* La2O3 with an amorphous structure, reaction La-O + H2 → La-H + H-O of one molecule with one La-O bond, at one 2.31 Å bond picked as typical, with the attacked La bonded to 5 O, and the leaving O to 4 La at angles of 98°, 103° and 124° to the bond, with the molecule beside it, before it reacts: r2SCAN+rVV10 (remark: a learned potential made the glass; other bonds change too) distance between the attacked La and the leaving O 2.32 Å, d(La–H) between the attacked atom and the attacking atom from the molecule 2.64 Å, distance between the molecule's attacking and transferred hydrogen atoms 0.76 Å, O···H distance (leaving atom to transferred atom) 2.09 Å